crystal	space group	functional	formation energy from the elements [eV atom⁻¹]
BaSrLaCa3	I4/mmm	PET-OMat-S (machine-learned potential)	0.1